Computed values

[r²SCAN] 2H-SiC [P63mc], Li substituting for Si, 1 in 36: lattice constant a = 3.083 Å, lattice constant c = 5.058 Å, mean distance from the doped site to its 4 nearest neighbours = 2.093 Å, change in volume per atom = 0.690 %